DFT results

With binary-encounter-Bethe (BEB) theory on Hartree-Fock orbitals with an ωB97M-V threshold, we obtain for gaseous SnBr3I (name: tribromoiodotin) (remark: not checked against measurements) a total electron-impact ionization cross section Q_ion(12 eV) of 0.850 Å², a total electron-impact ionization cross section Q_ion(15 eV) of 4.26 Å², a total electron-impact ionization cross section Q_ion(20 eV) of 9.61 Å², a total electron-impact ionization cross section Q_ion(30 eV) of 15.7 Å², a total electron-impact ionization cross section Q_ion(50 eV) of 19.5 Å² and a total electron-impact ionization cross section Q_ion(70 eV) of 19.5 Å².
Calculations on gaseous AsOBr3 (name: tribromooxoarsenic) with binary-encounter-Bethe (BEB) theory on Hartree-Fock orbitals with an ωB97M-V threshold (remark: not checked against measurements) yield a total electron-impact ionization cross section Q_ion(12 eV) of 0.331 Å², a total electron-impact ionization cross section Q_ion(15 eV) of 2.19 Å², a total electron-impact ionization cross section Q_ion(20 eV) of 5.89 Å², a total electron-impact ionization cross section Q_ion(30 eV) of 10.7 Å², a total electron-impact ionization cross section Q_ion(50 eV) of 14.5 Å² and a total electron-impact ionization cross section Q_ion(70 eV) of 15.1 Å².
Calculations on gaseous GeCl(NH2)3 (name: triaminochlorogermane) with binary-encounter-Bethe (BEB) theory on Hartree-Fock orbitals with an ωB97M-V threshold (remark: not checked against measurements) yield a total electron-impact ionization cross section Q_ion(12 eV) of 0.339 Å², a total electron-impact ionization cross section Q_ion(15 eV) of 1.64 Å², a total electron-impact ionization cross section Q_ion(20 eV) of 4.48 Å², a total electron-impact ionization cross section Q_ion(30 eV) of 8.76 Å², a total electron-impact ionization cross section Q_ion(50 eV) of 12.5 Å² and a total electron-impact ionization cross section Q_ion(70 eV) of 13.3 Å².
With binary-encounter-Bethe (BEB) theory on Hartree-Fock orbitals with an ωB97M-V threshold, we obtain for gaseous RhCl4 (name: rhodium tetrachloride) (remark: not checked against measurements; its ionization threshold is unsure; Hartree-Fock's electronic state may differ from DFT's) a total electron-impact ionization cross section Q_ion(12 eV) of 0.0930 Å², a total electron-impact ionization cross section Q_ion(15 eV) of 1.33 Å², a total electron-impact ionization cross section Q_ion(20 eV) of 4.88 Å², a total electron-impact ionization cross section Q_ion(30 eV) of 9.99 Å², a total electron-impact ionization cross section Q_ion(50 eV) of 14.4 Å² and a total electron-impact ionization cross section Q_ion(70 eV) of 15.4 Å².
Calculations on gaseous SiHFClBr (name: bromochlorofluorosilane) with binary-encounter-Bethe (BEB) theory on Hartree-Fock orbitals with an ωB97M-V threshold (remark: not checked against measurements) yield a total electron-impact ionization cross section Q_ion(12 eV) of 0.0783 Å², a total electron-impact ionization cross section Q_ion(15 eV) of 1.05 Å², a total electron-impact ionization cross section Q_ion(20 eV) of 3.38 Å², a total electron-impact ionization cross section Q_ion(30 eV) of 6.76 Å², a total electron-impact ionization cross section Q_ion(50 eV) of 9.55 Å² and a total electron-impact ionization cross section Q_ion(70 eV) of 10.1 Å².
Calculations on gaseous CrOCl2 (name: dichlorooxochromium) with binary-encounter-Bethe (BEB) theory on Hartree-Fock orbitals with an ωB97M-V threshold (remark: not checked against measurements; its ionization threshold is unsure; Hartree-Fock's electronic state may differ from DFT's) yield a total electron-impact ionization cross section Q_ion(12 eV) of 0.114 Å², a total electron-impact ionization cross section Q_ion(15 eV) of 1.10 Å², a total electron-impact ionization cross section Q_ion(20 eV) of 3.35 Å², a total electron-impact ionization cross section Q_ion(30 eV) of 6.54 Å², a total electron-impact ionization cross section Q_ion(50 eV) of 9.27 Å² and a total electron-impact ionization cross section Q_ion(70 eV) of 9.94 Å².
Calculations on gaseous AlBr3 (name: aluminium tribromide) with binary-encounter-Bethe (BEB) theory on Hartree-Fock orbitals with an ωB97M-V threshold (remark: not checked against measurements) yield a total electron-impact ionization cross section Q_ion(12 eV) of 0.176 Å², a total electron-impact ionization cross section Q_ion(15 eV) of 2.40 Å², a total electron-impact ionization cross section Q_ion(20 eV) of 6.25 Å², a total electron-impact ionization cross section Q_ion(30 eV) of 10.7 Å², a total electron-impact ionization cross section Q_ion(50 eV) of 13.6 Å² and a total electron-impact ionization cross section Q_ion(70 eV) of 13.8 Å².
With binary-encounter-Bethe (BEB) theory on Hartree-Fock orbitals with an ωB97M-V threshold, we obtain for gaseous RhF3 (name: rhodium trifluoride) (remark: not checked against measurements; Hartree-Fock's electronic state may differ from DFT's) a total electron-impact ionization cross section Q_ion(12 eV) of 0.00426 Å², a total electron-impact ionization cross section Q_ion(15 eV) of 0.0698 Å², a total electron-impact ionization cross section Q_ion(20 eV) of 0.758 Å², a total electron-impact ionization cross section Q_ion(30 eV) of 2.88 Å², a total electron-impact ionization cross section Q_ion(50 eV) of 5.20 Å² and a total electron-impact ionization cross section Q_ion(70 eV) of 6.21 Å².
With binary-encounter-Bethe (BEB) theory on Hartree-Fock orbitals with an ωB97M-V threshold, we obtain for gaseous NbBr5 (name: niobium pentabromide) (remark: not checked against measurements; Hartree-Fock's electronic state may differ from DFT's) a total electron-impact ionization cross section Q_ion(12 eV) of 0.880 Å², a total electron-impact ionization cross section Q_ion(15 eV) of 4.03 Å², a total electron-impact ionization cross section Q_ion(20 eV) of 10.2 Å², a total electron-impact ionization cross section Q_ion(30 eV) of 17.3 Å², a total electron-impact ionization cross section Q_ion(50 eV) of 22.2 Å² and a total electron-impact ionization cross section Q_ion(70 eV) of 22.7 Å².
With binary-encounter-Bethe (BEB) theory on Hartree-Fock orbitals with an ωB97M-V threshold, we obtain for gaseous [AlBr3]2 (name: aluminium tribromide dimer) (remark: not checked against measurements) a total electron-impact ionization cross section Q_ion(12 eV) of 0.619 Å², a total electron-impact ionization cross section Q_ion(15 eV) of 4.45 Å², a total electron-impact ionization cross section Q_ion(20 eV) of 11.7 Å², a total electron-impact ionization cross section Q_ion(30 eV) of 20.3 Å², a total electron-impact ionization cross section Q_ion(50 eV) of 26.3 Å² and a total electron-impact ionization cross section Q_ion(70 eV) of 26.7 Å².
With binary-encounter-Bethe (BEB) theory on Hartree-Fock orbitals with an ωB97M-V threshold, we obtain for gaseous GeCl3(OAc) (name: (acetato)trichlorogermane) (remark: not checked against measurements) a total electron-impact ionization cross section Q_ion(12 eV) of 0.0942 Å², a total electron-impact ionization cross section Q_ion(15 eV) of 1.14 Å², a total electron-impact ionization cross section Q_ion(20 eV) of 4.83 Å², a total electron-impact ionization cross section Q_ion(30 eV) of 10.7 Å², a total electron-impact ionization cross section Q_ion(50 eV) of 16.0 Å² and a total electron-impact ionization cross section Q_ion(70 eV) of 17.5 Å².
Calculations on gaseous TaCl4(OSiMe3) (name: tetrachloro(trimethylsiloxo)tantalum) with binary-encounter-Bethe (BEB) theory on Hartree-Fock orbitals with an ωB97M-V threshold (remark: not checked against measurements; Hartree-Fock's electronic state may differ from DFT's) yield a total electron-impact ionization cross section Q_ion(12 eV) of 0.169 Å², a total electron-impact ionization cross section Q_ion(15 eV) of 2.23 Å², a total electron-impact ionization cross section Q_ion(20 eV) of 8.78 Å², a total electron-impact ionization cross section Q_ion(30 eV) of 18.1 Å², a total electron-impact ionization cross section Q_ion(50 eV) of 25.8 Å² and a total electron-impact ionization cross section Q_ion(70 eV) of 27.5 Å².